transition-state theory on HSE06-D3(BJ)//r2SCAN+rVV10 predicts that the reaction OH* + NH3 → NH2* + H2O (surface group's replacement) on hydroxylated rutile SnO<sub>2</sub>(110) (4.7 terminal OH nm⁻², 4.7 bridging OH nm⁻²) (surface supercell of 1.29 nm²) (remark: not checked against measurements; sensitive to the slab's thickness) has a log10 of the reaction rate per free site in s⁻¹ from the gas at 1 Torr and 100 °C of -22.0, a log10 of the reaction rate per free site in s⁻¹ from the gas at 1 Torr and 200 °C of -17.0, a log10 of the reaction rate per free site in s⁻¹ from the gas at 1 Torr and 300 °C of -13.6, a log10 of the reaction rate per free site in s⁻¹ from the gas at 1 Torr and 400 °C of -11.3, a log10 of the surface reaction rate constant in s⁻¹, starting from the adsorbed state, at 100 °C of -18.4 and a log10 of the surface reaction rate constant in s⁻¹, starting from the adsorbed state, at 200 °C of -12.0.

r2SCAN ΔSCF on HSE06 geometries predicts that an O atom (bonded to 3 Al at 1.77 to 1.84 Å; 4.7 Å into the amorphous Al2O3 from the interface) in a stack of amorphous In<sub>3</sub>GaZn<sub>2</sub>O<sub>8</sub> with an amorphous Al<sub>2</sub>O<sub>3</sub> overlayer (remark: atoms' shifts narrowly missed their lab check; one small model of the interface) has a core-level shift (CLS) of O 1s from its mean binding energy at interior sites of the amorphous Al<sub>2</sub>O<sub>3</sub> of 0.47 eV.

ωB97X-D3(BJ) gives the abstraction reaction ReCl<sub>5</sub> + CH<sub>3</sub> → ReCl<sub>4</sub> + CH<sub>3</sub>Cl in the gas phase an entropy of activation at 298 K and 1 bar, quartet pathway, referenced to the separated reactants of -107.3 J/(mol K) and a zero-point part of the activation enthalpy, quartet route, from infinitely separated reactants of 7.2 kJ/mol.

hybrid DFT (HSE06) predicts that O on N's site next to Si on Al's site in wurtzite AlN in P63mc (charge +1, spin 1/2, about Cs symmetry, nucleus: Al with 4 N at 1.88 to 1.91 Å, 2.99 Å from the atom with the most spin, mean of 2 alike) (remark: this charge is never the stable one) has a quadrupole coupling constant C<sub>Q</sub>(²⁷Al) of 3.75 MHz, a η<sub>Q</sub> of 0.35, a Voronoi atomic spin population ρ of 0.008 electrons, an atomic s spin population ρ<sub>s</sub> (PAW sphere) of 0.001 electrons, a net p-electron spin within the atom's projector augmented-wave sphere of 0.002 electrons and a d-orbital spin population in the atom's PAW sphere of 0.001 electrons.

DFT (r2SCAN) predicts that a Zn atom (neighbours O at 1.94, 1.95 and 1.97 Å; H at 1.79 Å; nearest metal Zn at 3.04 Å; 1.79 Å from the defect) at an O vacancy holding one H (charge 0; as H on metal; the missing O was bonded to 1 Ga and 3 Zn; nearest metals Zn at 1.6 Å, Ga at 1.9 Å, Zn at 2.3 Å, Zn at 2.3 Å and Ga at 3.2 Å) in amorphous Ga-Zn mixed oxide with a molar Ga-to-Zn ratio of 1:5 (remark: not checked against measurements; a learned potential made the glass; it may ionize in a larger cell; the isotropic part lacks core polarization; this form is never the stable one in HSE06) has an A<sub>iso</sub>(⁶⁷Zn) of 32.6 MHz, a smallest-magnitude ⁶⁷Zn A-tensor principal component of 28.2 MHz, an intermediate-magnitude principal component of the zinc-67 hyperfine interaction of 29.9 MHz and a largest-magnitude principal value of the ⁶⁷Zn hyperfine tensor of 39.5 MHz.

r2SCAN+rVV10 gives rock-salt AlN co-doped with 4.17 at.% Ga and 4.17 at.% Y (cation basis) (zero stress, one Al<sub>44</sub>Ga<sub>2</sub>Y<sub>2</sub>N<sub>48</sub> special quasirandom structure (SQS)) (remark: this method missed its lab check) an energy relative to the wurtzite phase of 355.4 meV per formula unit.

hybrid DFT (HSE06) gives a Sc<sub>Hf</sub>-V<sub>O</sub> pair in hafnium zirconate (HfZrO<sub>4</sub>) in Pc (polar orthorhombic phase, Hf and Zr in alternate (001) planes, charge 0, spin 1/2, on the O site with 2 Hf and 1 Zr at a mean 2.11 Å, about C1 symmetry, nucleus: Hf with 6 O at 2.02 to 2.22 Å, 3.61 Å from the atom with the most spin) (remark: the isotropic part lacks core polarization) an A<sub>iso</sub>(¹⁷⁷Hf) of 60.5 MHz and a dipolar ¹⁷⁷Hf hyperfine coupling constant T (A∥ = a<sub>iso</sub> + 2T) of 8.08 MHz.

hybrid DFT (HSE06) predicts that a Mg<sub>Zr</sub>-N<sub>O</sub> pair in monoclinic zirconium(IV) oxide (charge +2, spin 1/2, on the O site with 3 Zr at a mean 2.09 Å, about C1 symmetry, nucleus: Zr with 6 O at 2.00 to 2.30 Å and 1 N at 2.63 Å, 2.63 Å from the atom with the most spin) (remark: the isotropic part is numerically unsure by about 3 MHz; the isotropic part lacks core polarization) has an isotropic ⁹¹Zr HFCC of 12.2 MHz.

r2SCAN-D4//ωB97X-D3(BJ) predicts that the gas-phase dissociative electron attachment e⁻ + TeH(NEt2) → TeH⁻ + NEt2 (remark: not checked against measurements) has a 0 K thermochemical threshold energy of -0.59 eV.

optB88-vdW//rev-vdW-DF2 predicts that the reaction Rh(CH2CHCHCH2)(Cp)* → Rh(CH2CHCHCH)(Cp)* + H* on Rh(111) precovered with 10.2 O per nm² (A = 1.57 nm²) (remark: the same calculation in rev-vdW-DF2 missed its lab check on clean surfaces' barriers; an adsorbate's ring lies on the surface, and has nearly left its metal) has an activation energy (E<sub>a</sub>) relative to the adsorbed reactant state of 1.42 eV.

hybrid DFT (HSE06) gives a Sc<sub>Hf</sub>-Si<sub>Hf</sub> pair in baddeleyite-type hafnium(IV) oxide (charge 0, spin 1/2, about C1 symmetry, nucleus: O with 1 Si at 1.83 Å and 2 Hf at 2.11 Å, 2.48 Å from the atom with the most spin) (remark: a lower, rearranged state exists) an oxygen-17 hyperfine interaction tensor eigenvalue closest to zero of 0.28 MHz, a ¹⁷O HFC principal value A<sub>ii</sub> (second largest in magnitude) of 0.34 MHz, a ¹⁷O HFC principal value A<sub>ii</sub> (greatest in magnitude) of -9.35 MHz and a core-polarization contribution to the ¹⁷O isotropic hyperfine coupling constant of 2.42 MHz.

rev-vdW-DF2//r2SCAN+rVV10 predicts that the etch step (*N)2SiF2 + HF(g) + HF(g) → (*N)SiF3 + *NH + HF(g) (HF breaking the Si-N back bond, with a second HF as the proton's relay; once the site has reacted with 1 HF) on β-Si3N4(10-10) with 4.5 NH2 and 4.5 NH per nm² (1.32 nm² cell) (remark: not checked against measurements) has an energy of reaction for infinitely separated reactants and products of -0.92 eV, a ΔE (separated reactants → adsorbed products) of -1.43 eV and an E<sub>des</sub> of the gaseous product of 0.51 eV.

r2SCAN+rVV10//rev-vdW-DF2 gives SiH<sub>3</sub>CH<sub>3</sub> on CH<sub>3</sub>-covered C54 TiSi<sub>2</sub>(111) (Si-terminated, initially 10.3 CH<sub>3</sub>/nm²) (A = 1.36 nm²) (remark: the same calculation in rev-vdW-DF2 missed its lab check on clean surfaces; the surface itself rearranges; the layer rearranges into a lower form than its reference; the layer has a lower arrangement that the search missed; may include a further rebuilding of the surface) a binding energy to the surface (negative if bound) of -0.26 eV.

HISS gives F<sub>i</sub> in alpha-quartz silicon(IV) oxide in P3<sub>2</sub>21 (net magnetization 0 μB (q = +1), 1 μB (q = 0), metastable geometry for q = +1) (remark: the same atoms are lower as another defect; this method missed its lab check) a (+/0) charge transition level above the VBM of 1.23 eV and a (+/0) charge transition level below the CBM of 7.74 eV.

DFT (LDA) predicts that rock-salt AlN co-doped with 16.7 at.% Be and 16.7 at.% Sn (cation basis) (zero stress, one Al<sub>32</sub>Be<sub>8</sub>Sn<sub>8</sub>N<sub>48</sub> special quasirandom structure (SQS)) (remark: the same calculation in r2SCAN+rVV10 missed its lab check) has an energy relative to the wurtzite phase of 345.2 meV per formula unit.

rev-vdW-DF2 gives an adlayer of CH on Al-terminated D023-ZrAl3(110) (1.47 nm² cell) (remark: not checked against measurements; the surface itself rearranges) an average formation energy per adsorbate with respect to CH<sub>4</sub> and H<sub>2</sub> gases, 10.2 adsorbates/nm² of 1.54 eV.

r2SCAN+rVV10 predicts that (111)-oriented polar orthorhombic Hf<sub>0.5</sub>Zr<sub>0.5</sub>O<sub>2</sub> (space group Pca2_1) between short-circuited (0001)-oriented ruthenium electrodes (6 cation planes thick, ordered alloy, hcp Ru strained to fit the film, abrupt single-domain model, polarization counted from cubic fluorite, with Mg in place of all the outermost cations and 1 O removed for each outermost cation at its top interface, polarized toward the top interface, at the interface that the polarization points away from) (remark: not checked against measurements) has an areal density of Hf(film)–Ru(electrode) contacts of 15.5 per nm², a smallest interatomic separation between film-side Hf and electrode-side Ru of 3.00 Å and an average Hf–Ru contact length (Hf in the film, Ru in the electrode) of 3.43 Å.

LAK on r2SCAN geometries gives an In atom (bonded to 5 O; 2.51 Å from the defect) (the lower in coupling of 2 such) at interstitial H (charge -1; as H on metal; nearest metals In at 1.9 Å, In at 2.5 Å, In at 2.5 Å, Zn at 2.5 Å and Ga at 2.7 Å) in amorphous In-Ga-Zn-O (In:Ga:Zn = 2:1:3) (remark: such values missed their lab check, which had only other elements; a learned potential made the glass; usually not the lowest form at this charge; the sign means little, as η is near 1) a ¹¹⁵In quadrupole coupling C_Q (eQV_zz/h) of -104 MHz.

r2SCAN-D4//ωB97X-D3(BJ) predicts that the gas-phase ligand exchange Sc(MeCp)3 + Al(CH3)3 → Sc(MeCp)2(CH3) + Al(MeCp)(CH3)2 (remark: not checked against measurements) has a ΔH of reaction at 298 K of 48.2 kJ/mol.

PBE0-D3(BJ)//ωB97X-D3(BJ) gives the gas-phase ion-pair formation e⁻ + InMe2(NMe2) → InMe2⁻ + NMe2⁺ (rearranged) + e⁻ (remark: not checked against measurements) a 0 K thermochemical threshold energy of 7.27 eV.

HSE06//r2SCAN+rVV10 predicts that bare 2×1-reconstructed diamond(100), dimers symmetric, following chlorine adsorption to 2.0 × 10¹⁴ cm⁻² (cell area 1.01 nm²) (remark: r2SCAN+rVV10 missed its lab check on level shifts; r2SCAN+rVV10's magnetism here may be an artefact) has a valence-band maximum (VBM) of the upper half-slab on the absolute vacuum scale of -6.43 eV and an E<sub>LUMO</sub> − E<sub>vac</sub> for the upper half of the slab of -3.82 eV.

LAK on r2SCAN geometries gives an O atom (bonded to 4 In; 2.97 Å from the defect) at an O vacancy holding one H (charge -1; as H on metal; the missing O was bonded to 2 In and 1 Ga; nearest metals Ga at 1.6 Å, In at 1.9 Å, In at 2.4 Å, In at 3.1 Å and Ga at 3.1 Å) in amorphous In-Ga mixed oxide with a molar In-to-Ga ratio of 2:1 (remark: such values missed their lab check; a learned potential made the glass; metals trap two of the electrons, and in HSE06 such forms are almost never as stable as charge +1) a ¹⁷O QCC (C_Q) of 2.34 MHz.

DFT (r2SCAN) gives F<sub>O</sub> in bromellite (beryllium monoxide) (spin magnetic moments of 1 and 0 μB in charge states 0 and -1, respectively) (remark: one charge is never the lowest (negative U)) a ΔQ (0/-1) of 3.06 amu^½ Å and a max. atomic displacement, 0/-1 of 0.53 Å.

r2SCAN+rVV10//rev-vdW-DF2 predicts that the reaction Cu(acac)2(g) + H2(g) → Cu(s) + 2 Hacac(g) (Hacac: acetylacetone (enol), acac: acetylacetonate) (remark: this method missed its lab check, putting depositions too far uphill) has an electronic reaction energy ΔE<sub>r</sub> of -1.03 eV, a thermodynamic driving force as ΔG of reaction at 200 °C, each gas at 1 bar of -1.07 eV, a thermodynamic driving force as ΔG of reaction at 300 °C, each gas at 1 bar of -1.11 eV and a thermodynamic driving force as ΔG of reaction at 400 °C, each gas at 1 bar of -1.13 eV.

RPBE ΔSCF on r2SCAN+rVV10 geometries gives an O atom (in C4CrO4; bonded to C, and to Ir of the surface) of reacted Cr(CO)6 (split into C4CrO4 (on Ir), CO2 (with O from the slab, with no bond to the surface) and CO (on Ir)) on O-covered Ir(111) (0.25 ML, fcc sites, 2×2) (adsorbate coverage of 0.98 per nm²) (remark: its lab check passed, but had no case like this; other products may be lower) a BE(O 1s) relative to the Fermi edge with single-line experimental calibration of 531.39 eV.

HSE06 ΔSCF on r2SCAN+rVV10 geometries gives a Cl atom (bonded to Al, and to Ti of the surface) of intact adsorbed AlMe2Cl on bare anatase TiO2(101) (coverage 0.86 per nm²) (remark: its lab check passed, but had no case like this) a binding energy E<sub>b</sub> of the chlorine 2p3/2 level with respect to the vacuum level of the surface without adsorbates (calibrated to one measured line) of 204.03 eV.

r2SCAN+rVV10//rev-vdW-DF2 predicts that CH<sub>3</sub> adsorbed on the Mo(110) surface precovered with 8.0 × 10^14 O atoms/cm² (A = 1.12 nm²) (remark: the same calculation in rev-vdW-DF2 missed its lab check on clean surfaces) has a binding energy to the surface (negative if bound) of -2.25 eV and a weakening of adsorption relative to the clean surface (positive if weaker) of 0.40 eV.

PW6B95-D3(BJ)//ωB97X-D3(BJ) predicts that the gas-phase proton-transfer reaction SiI(OCH<sub>3</sub>)<sub>3</sub> + HI → SiI<sub>2</sub>(OCH<sub>3</sub>)<sub>2</sub> + CH<sub>3</sub>OH (remark: the same calculation in ωB97M-V missed its lab check on activation energies) has a H(TS) − H(separated reactants) at 298 K on the singlet (S = 0) surface of 74.2 kJ/mol.

PW6B95-D3(BJ)//ωB97X-D3(BJ) gives the gas-phase proton-transfer reaction SiCl<sub>3</sub>F + HCl → SiCl<sub>4</sub> + HF a ΔH of reaction at 298 K of 51.3 kJ/mol.

dielectric-dependent range-separated hybrid r2SCAN predicts that a neighbouring Zr_Mo + O_S defect pair in a free-standing 2H-MoS<sub>2</sub> monolayer (remark: such values missed their lab check) has a (-/2-) charge transition level above the VBM of 2.24 eV, a (-/2-) charge transition level below the CBM of 0.51 eV and a CTL (-1/-2) w.r.t. vacuum of -4.42 eV.

transition-state theory with Eckart tunneling on ωB97M-V//ωB97X-D3(BJ) gives the gas-phase reaction Hf(CH3O)(MeCp)2(CH3) + B(OH)(OSiH3)2 → Hf(OB(OSiH3)2)(CH3O)(MeCp)2 + CH4 (second reactant: a molecular model of boron's hydroxyl; surface modeled: silica) (remark: not checked against measurements; another of the model's groups binds in the highest saddle, which may lie too low) a log10 of the high-pressure-limit rate constant (cm³ molecule⁻¹ s⁻¹) at 100 °C of -20.5, a log10 of the high-pressure-limit rate constant (cm³ molecule⁻¹ s⁻¹) at 200 °C of -20.1, a log10 of the high-pressure-limit rate constant (cm³ molecule⁻¹ s⁻¹) at 300 °C of -19.7 and a log10 of the high-pressure-limit rate constant (cm³ molecule⁻¹ s⁻¹) at 400 °C of -19.5.

optB86b-vdW gives a bilayer of H-MoSTe (Te-Mo-S from the bottom) on H-MoSTe (S-Mo-Te from the bottom) sliding from AbA BcB to AbA CaC stacking (stacking written from the bottom layer up, anion sites capitalized) (remark: not checked against measurements; sensitive to the choice of valence shells) a line energy of a shear domain wall in the Frenkel-Kontorova model of 0.837 eV/nm, a tensile DW energy (FK model) of 1.333 eV/nm and a Frenkel–Kontorova soliton width for a tensile wall of 6.50 nm.